- Bi<sub>3</sub>SbTe<sub>6</sub> (R-3m), Na<sub>i</sub>, an ordered alloy: DD-RSH-CAM shortest Na–Te separation, defect charge +1 3.01 Å